Simulation summary

Calculations on H trapped at a vacancy of C in hexagonal Ta2AlC (space group P63/mmc, #194) (H at a site neighboring 6 Ta) with r²SCAN yield a closest H-Ta contact of 2.17 angstrom and a d(H–V_C) with the vacancy at the nearest ideal C site of 0.00 angstrom.